Simulation summary

γ′-TaCo3, Re(Ta), sublattice concentration 1/8 by DFT-PBEsol → substitution energy 0.85 eV
triclinic Te2O3F2 (P-1, No. 2), Se(O) (site 3 of 3), sublattice concentration 1/12 by DFT-PBEsol (remark: doubtful: it includes the strain energy of another functional's geometry) → substitution energy 2.80 eV
Cd8Se3Te5 (Cm), Mn substituting for Cd (site 5 of 5), 1 in 16 by DFT (r2SCAN) → substitution energy -0.15 eV
monoclinic Sc2AgGa2 (C2/m, No. 12), Ti(Sc) (next to 4 Ag and 6 Ga), sublattice concentration 1/12 by DFT-PBEsol → substitution energy 0.86 eV
tetragonal RhCo8S8 (I4/mmm, No. 139), Zn(Co), sublattice concentration 1/16 by DFT (LDA) (remark: doubtful: it includes the strain energy of another functional's geometry) → substitution energy 1.51 eV
Mg2SiO4 (P-3m1), Au substituting for Si, 1 in 6 by DFT (r2SCAN) → substitution energy 11.18 eV
tetragonal ScMnRh2 (P4/mmm, No. 123), Zr(Sc), sublattice concentration 1/8 by DFT-PBEsol → substitution energy 0.14 eV
hexagonal YSi2, Pd(Si), sublattice concentration 1/16 by hybrid DFT (HSE06) → substitution energy -3.47 eV
Na2LiAu3 (P63/mmc), Ag substituting for Na, 1 in 12 by PET-OMAD-S (machine-learned potential) → substitution energy 0.60 eV
CuGa2AsSe2 (I-4m2), Cl substituting for Se, 1 in 10 by hybrid DFT (HSE06) (remark: doubtful: it includes the strain energy of another functional's geometry) → substitution energy 1.15 eV
chalcopyrite CdGeAs2 (I-42d), Bi substituting for Ge, 1 in 10 by rev-vdW-DF2 → substitution energy 1.10 eV
tetragonal BaSc2Pt2 (I4/mmm, No. 139), Ti(Sc), sublattice concentration 1/10 by DFT-PBEsol → substitution energy 0.76 eV
monoclinic Y4AsP2Se (P2/m, No. 10), Te(Se), sublattice concentration 1/4 by GAM (remark: doubtful: it includes the strain energy of another functional's geometry) → substitution energy 1.21 eV
monoclinic BaSrTiSe4 (P21/m, No. 11), Al(Ti), sublattice concentration 1/4 by r²SCAN+D3(BJ) (remark: doubtful) → substitution energy 1.67 eV
tetragonal Rb2ZrClBr5 (I4mm, No. 107), S(Cl), sublattice concentration 1/4 by hybrid DFT (HSE06) (remark: doubtful: it includes the strain energy of another functional's geometry) → substitution energy 3.30 eV
trigonal ordered Sn0.6Ge0.4Se2 (P-3m1, No. 164), Pb(Sn) (site 2 of 2), sublattice concentration 1/9 by hybrid DFT (HSE06) (remark: doubtful: it includes the strain energy of another functional's geometry) → substitution energy 1.91 eV
rhombohedral Sc2GeS (R-3m, No. 166), Cl(S), sublattice concentration 1/7 by hybrid DFT (HSE06) → substitution energy 0.98 eV
Mg4Rh7As6 (Im-3m), Zn substituting for Mg, 1 in 8 by AM05 (remark: doubtful: it includes the strain energy of another functional's geometry) → substitution energy 1.13 eV
In2Ga5Sb7 (I-4m2), Cd substituting for Ga (site 1 of 3), 1 in 10 by PET-MAD-S 1.6 (machine-learned potential) → substitution energy 0.45 eV
tetragonal Ru6CoAg (P4/mmm, No. 123), Cd(Ag), sublattice concentration 1/4 by DFT-PBEsol → substitution energy -0.08 eV
KTaO3 (Pm-3m), Al substituting for Ta, 1 in 8 by LAK (remark: doubtful: it includes the strain energy of another functional's geometry) → substitution energy 6.09 eV
hexagonal Ca2AgZn2P3 (P63/mmc, No. 194), Ge(P) (4-fold site), sublattice concentration 1/18 by DFT (r2SCAN) → substitution energy 1.22 eV
ordered Sn0.5Ge0.5Sb2Te4, As(Te) (site 1 of 4) in a sheet, sublattice concentration 1/16 by DFT-PBEsol (remark: doubtful) → substitution energy 0.88 eV
triclinic TaMo4Se10 (P1, No. 1), W(Mo) (site 3 of 4), sublattice concentration 1/8 by DFT-PBEsol (remark: doubtful: it includes the strain energy of another functional's geometry) → substitution energy 0.30 eV
orthorhombic Sc4In3N7 (Imm2, No. 44), C(N) (site 3 of 7), sublattice concentration 1/14 by DFT-PBEsol → substitution energy 3.69 eV
monoclinic InAl2B2As5 (Cm, No. 8), Pb(Al) (site 2 of 2), sublattice concentration 1/6 by r²SCAN+SOC → substitution energy 2.76 eV
Rb2NaMgF6 (I4/mmm), Cs substituting for Rb, 1 in 6 by MACE-MPA-0 (machine-learned potential) → substitution energy 0.00 eV
orthorhombic Ca4Al3Si (Pmm2, No. 25), As(Si), sublattice concentration 1/4 by DFT (r2SCAN) → substitution energy -1.40 eV
FrNa2AsS4 (I-42m), Te substituting for S, 1 in 16 by DFT (r2SCAN) → substitution energy 0.77 eV
pyrite-type PtN2, Ru(Pt), sublattice concentration 1/8 by PET-OMat-S+D3(BJ) (machine-learned potential) → substitution energy 0.35 eV
φ-AgIn2 (I4/mcm, No. 140), Ir(Ag), sublattice concentration 1/8 by vdW-DF2 (remark: doubtful: it includes the strain energy of another functional's geometry) → substitution energy -0.05 eV
orthorhombic Sr2Pd3AlSi4 (C222, No. 21), Pt(Pd) (5-fold site), sublattice concentration 1/9 by DFT-PBEsol → substitution energy -0.60 eV